Simulation summary

A (110)-oriented surface of PdNi4Cu4 (space group I4/mmm, #139) (10.7-Å-thick slab) was studied in DFT-PBEsol, where its net moment equals 0.18 μB per atom.
CeLuGa2O6 (space group R32, #155) was studied in PBEsol+SOC, where its net moment equals 0.09 μB per atom.
A (010)-oriented surface of Pt4NiGa (space group Cmmm, #65) (11.1-Å-thick slab) was studied in DFT-r2SCAN, where its net moment equals 0.26 μB per atom.
A (001)-oriented surface of TaV2N (space group C2/m, #12) (11.2-Å-thick slab) was studied in DFT-HSE06 (remark: doubtful), where its net moment equals 0.22 μB per atom.
A (11-20)-oriented surface of MnNi3Ga2 (space group P-3m1, #164) (8.1-Å-thick slab) was studied in vdW-DF2, where its net moment equals 0.69 μB per atom.
A (101)-oriented surface of Fe4Rh5Cu (space group P4/mmm, #123) (5.8-Å-thick slab) was studied in DFT-HSE06, where its net moment equals 1.97 μB per atom.
Rh6Ni5Pt3 (space group Amm2, #38) was studied in DFT-PBEsol, where its net moment equals 0.35 μB per atom.
A (11-20)-oriented surface of NaTbS2 (space group R-3m, #166) (7.9-Å-thick slab) was studied in DFT-HSE06, where its net moment equals 1.50 μB per atom.
Fe2Ru4InGa (space group P4/mmm, #123) was studied in DFT-r2SCAN, where its net moment equals 0.84 μB per atom.
Within MS-PBEl, a (110)-oriented surface of ZrNbMn2 (space group Fm-3m, #225) (8.7-Å-thick slab) is found to have a net moment of 1.17 μB per atom.
A (10-10)-oriented surface of Cs2SrMnBr6 (space group P-3m1, #164) (13.3-Å-thick slab) was studied in DFT-HSE06, where its net moment equals 0.50 μB per atom.
Within DFT-r2SCAN, a (010)-oriented surface of V2FePt3 (space group Cmmm, #65) (22.6-Å-thick slab) (remark: not the ground state; doubtful) is found to have a net moment of 0.64 μB per atom.